First-principles data

Q: What does rev-vdW-DF2 give for the band of the bend of OH bonded to Si (mixed with the motion of the slab's own bonds; the lower in wavenumber of 2 such; one mode per cell) at the reacting site before the step O-H* + Si2Cl6 → O-Si(SiCl3)Cl2* + HCl (SiCl3 = trichlorosilyl) on a-SiO2 terminated by OH at an areal density of 4.1 nm⁻² (cell covering 1.5 square nanometres) (remark: such values missed their lab check in r2SCAN+rVV10; one small patch, and a learned potential made the glass; less sure, as it couples to atoms that were held)?
A: The harmonic vibrational frequency is 817 cm⁻¹.